| Compound | Space group | System | Theory | Remark | Result |
|---|---|---|---|---|---|
| CrZrCN | R3m | - | DFT (PBEsol) | not the ground state | density of states N(E) averaged over approximately E$_{F}$ ± 0.4 eV 0.572 states/eV per atom; DOS spin polarization near E$_{F}$ 48.22 %; maximum site-projected spin moment 1.964 μ_B |
| Ta2N | P-31m | Ru substituting for Ta, 1 in 18 | r²SCAN+SOC | - | density of states N(E) averaged over approximately E$_{F}$ ± 0.4 eV 0.397 states/eV per atom |
| Ta4Al2CN | P-3m1 | neutral N interstitial, 32-atom cell | AM05 | - | density of states N(E) averaged over approximately E$_{F}$ ± 0.4 eV 0.298 states/eV per atom |
| hexagonal Al$_{3}$PdHf$_{2}$ | P6$_{3}$/mmc, No. 194 | - | DFT (r2SCAN) | - | density of states N(E) averaged over approximately E$_{F}$ ± 0.4 eV 0.740 states/eV per atom |
| tetragonal Sn$_{3}$Pt$_{12}$Sc | P4/mmm, No. 123 | neutral Pt vacancy (V$_{\mathrm{Pt}}$) (site 1 of 5), 32-atom supercell | hybrid DFT (HSE06) | - | density of states N(E) averaged over approximately E$_{F}$ ± 0.4 eV 0.348 states/eV per atom |
| monoclinic NbRb$_{2}$Br$_{2}$I$_{4}$ | C2/m, No. 12 | - | vdW-DF3-opt2 | - | density of states N(E) averaged over approximately E$_{F}$ ± 0.4 eV 0.778 states/eV per atom |
| monoclinic Mo$_{2}$WNbC$_{2}$ | P2$_{1}$, No. 4 | - | hybrid DFT (HSE06) | - | density of states N(E) averaged over approximately E$_{F}$ ± 0.4 eV 0.386 states/eV per atom |
| monoclinic Zn$_{8}$Au$_{3}$ | C2/m, No. 12 | - | r²SCAN+SOC | - | density of states N(E) averaged over approximately E$_{F}$ ± 0.4 eV 0.203 states/eV per atom |
| PdGa4Al | I4/mcm | neutral Pd-on-Ga antisite, 24-atom cell | hybrid DFT (HSE06) | - | density of states N(E) averaged over approximately E$_{F}$ ± 0.4 eV 0.275 states/eV per atom |
| V5S4 | I4/m | Sb substituting for V (12-fold site), 1 in 15 | WC | - | density of states N(E) averaged over approximately E$_{F}$ ± 0.4 eV 0.783 states/eV per atom |
| Zr2InN | P63/mmc | - | BEEF-vdW | - | density of states N(E) averaged over approximately E$_{F}$ ± 0.4 eV 0.412 states/eV per atom |
| 1T-PdTe$_{2}$ | - | Ir-on-Pd substitution (Ir$_{\mathrm{Pd}}$), doped with 11.1% iridium | HSEsol | - | density of states N(E) averaged over approximately E$_{F}$ ± 0.4 eV 0.364 states/eV per atom |
| D022 Al$_{3}$Nb | - | Ni-on-Nb substitution (Ni$_{\mathrm{Nb}}$), 1 out of 9 | r²SCAN+rVV10 | - | density of states N(E) averaged over approximately E$_{F}$ ± 0.4 eV 0.177 states/eV per atom |
| orthorhombic PdSi | - | - | r²SCAN-L | - | density of states N(E) averaged over approximately E$_{F}$ ± 0.4 eV 0.283 states/eV per atom |
| trigonal ordered Hf$_{0.5}$Ti$_{0.5}$As$_{0.5}$P$_{0.5}$ | P$\bar{3}$m1, No. 164 | Sb-on-As substitution (Sb$_{\mathrm{As}}$), 1 out of 8 | HISS | - | density of states N(E) averaged over approximately E$_{F}$ ± 0.4 eV 0.232 states/eV per atom |
| monoclinic V$_{3}$ScLuO$_{8}$ | Cm, No. 8 | - | DFT (r2SCAN) | - | density of states N(E) averaged over approximately E$_{F}$ ± 0.4 eV 0.266 states/eV per atom; DOS spin polarization near E$_{F}$ 99.83 %; maximum site-projected spin moment 1.673 μ_B |
| orthorhombic Zn$_{2}$Mg$_{9}$Sr$_{3}$ | Immm, No. 71 | neutral Sr vacancy (V$_{\mathrm{Sr}}$) (17-fold site), 42-atom supercell | vdW-DF3-opt1 | - | density of states N(E) averaged over approximately E$_{F}$ ± 0.4 eV 0.575 states/eV per atom |
| orthorhombic Sc$_{4}$AsP$_{2}$S | Cmmm, No. 65 | - | DFT (r2SCAN) | - | density of states N(E) averaged over approximately E$_{F}$ ± 0.4 eV 0.243 states/eV per atom; ΔE$_{mix}$ vs. Cmmm Sc$_{4}$As$_{3}$S and Cmmm Sc$_{4}$P$_{3}$S 7.91 meV atom⁻¹ |
| lacunar spinel AlV$_{4}$S$_{8}$ | F$\bar{4}$3m, No. 216 | - | DFT (PBEsol) | - | density of states N(E) averaged over approximately E$_{F}$ ± 0.4 eV 0.636 states/eV per atom |
| cubic Fe$_{3}$Ge | Pm$\bar{3}$m, No. 221 | Rh-on-Fe substitution (Rh$_{\mathrm{Fe}}$), 1 out of 24 | DFT (PBEsol) | - | density of states N(E) averaged over approximately E$_{F}$ ± 0.4 eV 0.894 states/eV per atom; DOS spin polarization near E$_{F}$ -51.21 %; net spin magnetic moment per cell 48.58 μ_B; maximum site-projected spin moment 2.217 μ_B |
| TiPd | P4/mmm | - | hybrid DFT (HSE06) | - | density of states N(E) averaged over approximately E$_{F}$ ± 0.4 eV 0.907 states/eV per atom |
| hexagonal Zr$_{2}$Hf | P$\bar{6}$2m, No. 189 | Ta-on-Zr substitution (Ta$_{\mathrm{Zr}}$) (next to 6 Hf and 6 Zr), doped with 25% tantalum | hybrid DFT (HSE06) | - | density of states N(E) averaged over approximately E$_{F}$ ± 0.4 eV 0.873 states/eV per atom |
| rhombohedral ordered Ga$_{1.5}$Al$_{0.5}$NP | R3m, No. 160 | - | r²SCAN+SOC | - | density of states N(E) averaged over approximately E$_{F}$ ± 0.4 eV 0.063 states/eV per atom |
| hexagonal CuYCd | P$\bar{6}$2m, No. 189 | - | DFT (LDA) | - | density of states N(E) averaged over approximately E$_{F}$ ± 0.4 eV 0.720 states/eV per atom; highest Γ-point phonon frequency of the simulation cell 198.2 cm-1 |
| tetragonal Rh$_{6}$VTa | P4/mmm, No. 123 | neutral H interstitial (H$_{\mathrm{i}}$), 32-atom supercell | rMS-RPBEl | - | density of states N(E) averaged over approximately E$_{F}$ ± 0.4 eV 0.545 states/eV per atom |
| hexagonal MoZrHfN$_{3}$ | P6$_{3}$mc, No. 186 | - | r²SCAN+SOC | - | density of states N(E) averaged over approximately E$_{F}$ ± 0.4 eV 0.461 states/eV per atom |
| cubic CdNi$_{4}$Dy | F$\bar{4}$3m, No. 216 | Y-on-Dy substitution (Y$_{\mathrm{Dy}}$), 1 out of 4 | DFT (PBEsol) | not the ground state | density of states N(E) averaged over approximately E$_{F}$ ± 0.4 eV 1.466 states/eV per atom; DOS spin polarization near E$_{F}$ -50.45 %; net spin magnetic moment per cell 15.98 μ_B; maximum site-projected spin moment 4.842 μ_B |
| tetragonal ordered W$_{0.875}$Mo$_{0.125}$ | P$\bar{4}$m2, No. 115 | Mn-on-W substitution (Mn$_{\mathrm{W}}$) (site 3 of 3), doped with 3.57% manganese | DFT (PBEsol) | - | density of states N(E) averaged over approximately E$_{F}$ ± 0.4 eV 0.502 states/eV per atom; DOS spin polarization near E$_{F}$ 4.44 % |
| Ca2RhPd3Ge4 | P-4m2 | Li substituting for Pd (5-fold site), 16.7% Li | WC | - | density of states N(E) averaged over approximately E$_{F}$ ± 0.4 eV 0.449 states/eV per atom |
| 1T-PtSe$_{2}$ | P$\bar{3}$m1, No. 164 | Te-on-Pt substitution (Te$_{\mathrm{Pt}}$), 1 out of 9 | GFN1-xTB (tight binding) | - | density of states N(E) averaged over approximately E$_{F}$ ± 0.4 eV 0.469 states/eV per atom |
| orthorhombic Pt$_{22}$Al$_{2}$Rh$_{3}$ | Fmm2, No. 42 | middle pair | hybrid DFT (HSE06) | - | density of states N(E) averaged over approximately E$_{F}$ ± 0.4 eV 0.876 states/eV per atom |
| Hf1 Mo1 Se8 Sn2 | - | gallium dopant on a tin site in a sheet, 1 in 6 | MS1 | doubtful: the cells may differ in a second way, such as a distortion that only some of them made, so their differences needn't come from the stated change | density of states N(E) averaged over approximately E$_{F}$ ± 0.4 eV 0.365 states/eV per atom |